Calculated properties

[GGA-PBEsol] WGeC2 (P3m1): density ρ = 9.443 g/cm^3, mean nearest-neighbor separation = 1.982 Å, lattice parameter a = 3.184 Å, lattice constant c = 22.47 Å, mean Ge-site bond distance (CN = 4) = 1.975 Å
[GGA-PBEsol] InGa₂ScN₄ (P3m1): density ρ = 5.635 g/cm^3, mean nearest-neighbor separation = 1.999 Å, lattice parameter a = 3.343 Å, lattice constant c = 10.81 Å, mean Sc-site bond distance (CN = 4) = 2.064 Å